r2SCAN+rVV10 gives a neutral Sn-on-Rh antisite (10-fold site) in Rh5Sn7 (space group I4mm) (36-atom cell, Sn-rich) a ΔEf of 1.14 eV. GGA-PBEsol predicts that a neutral Hf monovacancy in HfRh2Zn (space group P4/mmm) (32-atom cell, from the pure elements) has a ΔEf of 4.07 eV. r²SCAN predicts that a neutral O monovacancy in CuNi3O (space group Pm-3m) (40-atom cell, from the pure elements) (remark: doubtful) has a ΔEf of 1.37 eV. vdW-DF3-opt1 predicts that a neutral Ga-on-Pt antisite (next to 3 Ca, 2 Ga and 4 Sn) in Ca2GaPt2Sn3 (space group Cm) (32-atom cell) has a N(E) within ~0.4 eV of EF of 0.340 states/eV per atom. r²SCAN predicts that CaCo2Sb2 (space group I4/mmm) has a lattice parameter along the a axis of 4.303 angstrom, a lattice constant c of 10.81 angstrom, a volumetric mass density of 6.662 g/cm³, an average nearest-neighbor distance ⟨dNN⟩ of 2.656 angstrom and a smallest interatomic separation of 2.474 angstrom. r²SCAN predicts that the (101) AlNNiSc surface (space group P4/nmm) (9.4 Å film) has a specific surface energy of 1.59 J/m2. r²SCAN gives a neutral vanadium monovacancy (site 3 of 4) in RuV15 (space group Pm-3m) (32-atom cell) an average outward breathing displacement of the defect's nearest neighbours of -0.135 angstrom and a displacement d_max of the most displaced host atom of 0.136 angstrom. HSE12+SOC gives the (101) GeNSc3 surface (space group P4/mbm) (3.5 Å film) a computed energy band gap of 0.56 eV. HSE gives a neutral Te-on-As antisite in As2Sr4Te (space group I4_1/amd) (28-atom cell, from the pure elements) (remark: doubtful: it includes the strain energy of another functional's geometry) a ΔEf of -0.15 eV. GGA-PBEsol gives a neutral Si vacancy in BaCu2Si (space group R-3m) (32-atom cell) a N(E) within ~0.4 eV of EF of 0.495 states/eV per atom. LDA gives a Pb-for-Si substitution in Ir2Si (space group Fm-3m) (1 in 8) a N(E) within ~0.4 eV of EF of 0.840 states/eV per atom. GGA-PBEsol gives CoTi2Si2 (space group P4/mbm) (remark: without LO-TO splitting) a highest optical phonon frequency at Γ of 481 cm-1.